Calculated properties

Calculations on MgSnPb3Se5 (Cm) with SCAN+rVV10 yield a calculated energy band gap of 0.54 eV.
Calculations on I substituting for S in PdPt3S4 (P42/m) (1 in 16) with vdW-DF2 (remark: doubtful: it includes the strain energy of another functional's geometry) yield a substitution energy of 1.77 eV.
With PET-OMat-S (machine-learned potential), we obtain for ordered Al0.625Ga0.375P0.5As0.5 (P1) a polycrystalline transverse sound velocity of 2.252 km/s and a θD from the mean sound velocity of 289.3 K.
Calculations on Cs2PdSe2 (Pbam) with DFT (PBEsol) yield an average electron effective mass of 0.67 m_e.
With DFT (r2SCAN), we obtain for neutral Si(Mn) (next to 10 Mn and 2 Si) in Mn5Si (P-62m) (36-atom supercell) a DOS within ~0.4 eV of EF of 0.935 states/eV per atom.
Calculations on V2O5 (Cc) with DFT (r2SCAN) yield an a-axis length of 7.334 Å, a lattice constant b of 7.419 Å and a length of lattice vector c of 8.885 Å.
Calculations on P substituting for Bi in LaNiBi (P63/mmc) (1 in 12) with hybrid DFT (HSE06) (remark: doubtful: it includes the strain energy of another functional's geometry) yield a substitution energy of -1.31 eV.
Calculations on ZrPd2Ag (P4/mmm) with hybrid DFT (HSE06) (remark: doubtful: it includes the strain energy of another functional's geometry) yield a heat of formation of -0.65 eV/atom.
Calculations on ordered Ge2Sb2S2.5Te2.5 (Cm) with rVV10 yield an a-axis length of 35.26 Å, a lattice constant b of 4.109 Å, a length of lattice vector c of 7.072 Å and a ∠(a, c) of the conventional cell of 93.21 deg.
With DFT (r2SCAN), we obtain for Ru substituting for Nb in Nb4O5 (P42/nmc) (1 in 16) a DOS within ~0.4 eV of EF of 0.251 states/eV per atom.
Calculations on BaAgInP2 (C2/m) with vdW-DF-C09 (remark: doubtful: it includes the strain energy of another functional's geometry) yield a heat of formation of -0.49 eV/atom.
With HSE06+D3(BJ), we obtain for PbCdBr2I2 (C2/m) a calculated maximum bandgap in the neighbourhood of the Fermi energy of 3.360 eV and a calculated energy gap between occupied and unoccupied states of 3.360 eV.